DFT results

hydroxylated α-Al2O3(0001), with 15.3 bridging OH per nm², C atom (bonded to H and 2 C; one of 6 alike) of intact adsorbed Mg(EtCp)2, coverage 0.73 per nm² / r²SCAN on r²SCAN+rVV10 geometries (remark: partly dissociated, with a bond stretched by over 18%) / Bader charge of C (ground state) -0.10 e / Bader charge of C (with the core hole, counting its charge) -1.25 e / adsorbate's gain of Bader electrons with the core hole (which overstates the charge transfer) 0.12 / range of the initial-state C 1s shifts over the like atoms (highest less lowest) 0.60 eV